Simulation summary

## LuAlTa2O8 (space group Imm2)
r2SCAN+D3(BJ) results
hole mass (harmonic mean over directions): 1.721 m_e